{"formula": "Al at the Ir(111)/TaN(0001) coincidence interface with N-terminated WC-type TaN", "case": "most stable interstitial site, one solute atom per 1.02 nm², matched at 16:13 surface cells, rotated by 13.9°, TaN strained by 2.7% and 2.7%", "xc": "r2SCAN", "remark": "not checked against measurements; an idealized interface, with no sites tried inside the TaN", "segregation energy from a substitutional site in bulk Ir (negative if bound) [eV]": -0.55}
{"formula": "fluorinated α-Al2O3(0001) (15.3 bridging F nm⁻²)", "case": "recoil ejection of O from the surface, kick 50° from the outward normal at a random open azimuth to the O atom, which has 4 O-Al bonds to the surface and lies 2.07 Å below the highest atom, 1.37 nm² cell at 0 K", "xc": "r2SCAN+rVV10 on r2SCAN geometries", "remark": "not checked against measurements", "frozen-atom removal energy (to take neutral O far away with every atom frozen) [eV]": 10.53}
{"formula": "HfZrO4", "sg": "#7", "case": "C_O-W_Hf associate, an ordered alloy, in its lowest form at each charge", "xc": "r2SCAN", "remark": "not checked against measurements", "lowest principal value of the elastic dipole (positive if it expands the crystal) (charge -2, Fermi level at the valence band top) [eV]": 3.5, "middle principal value of the elastic dipole (positive if it expands the crystal) (charge -2, Fermi level at the valence band top) [eV]": 10.4, "highest principal value of the elastic dipole (positive if it expands the crystal) (charge -2, Fermi level at the valence band top) [eV]": 16.6}
{"formula": "the reaction SiH3N(CH3)2* → N(CH3)2* + SiH3* on Si-terminated PtSi(011) (axes b < a < c) precovered with 5.1 F per nm²", "case": "1.58 nm² cell", "xc": "rev-vdW-DF2", "remark": "the surface itself rearranges; the layer rearranges into a higher form than its reference, and a lower one may exist", "N-Si distance in the transition state (breaking bond) [Å]": 2.19, "magnitude of the transition state's imaginary frequency (rigid slab) [cm-1]": 179, "net Bader charge on the adsorbate in the transition state [e]": -0.12, "zero-point correction to the forward barrier [eV]": 0.03}